Simulation summary

homogeneous gas-phase protolytic reaction between WO2Cl2 and N2H4 producing WO2(NH2NH)Cl and HCl by transition-state theory with Eckart tunneling on PBE0-D3(BJ)//ωB97X-D3(BJ) (remark: the same calculation in ωB97M-V missed its lab check on rates) => decadic logarithm of the reaction rate constant in cm³ per molecule per second at 100 °C in the high-pressure limit -16.1, decadic logarithm of the reaction rate constant in cm³ per molecule per second at 200 °C in the high-pressure limit -15.8, decadic logarithm of the reaction rate constant in cm³ per molecule per second at 300 °C in the high-pressure limit -15.5, decadic logarithm of the reaction rate constant in cm³ per molecule per second at 400 °C in the high-pressure limit -15.3
Mo/Pt(111) (single adatom, B step, triangular microfacet) by transition-state theory on r2SCAN+rVV10 with PBEsol's prefactor (remark: this method missed its lab check on barriers; the adatom is metastable, as it's lower once it enters or rearranges the surface; the slab's magnetism may be an artefact; the prefactor is assumed, and may be tenfold off; only a scale, as the barrier is under 3 kT) => push-out rate per path for descending the step at 400 °C 2.7e+11 s⁻¹